DFT results

r2SCAN run on Mo segregated to a substitutional site at the Σ5 (210)[001] STGB in fcc Cu, one Mo atom per 0.14 nm² of GB area, tension normal to the GB at 0 K, lateral lattice parameters fixed, 30-site bicrystal, minimum width 3.6 Å, GB spacing 12 Å (remark: not checked against measurements) finished: segregation-induced change in ideal GB tensile strength relative to the clean GB = 10.1 %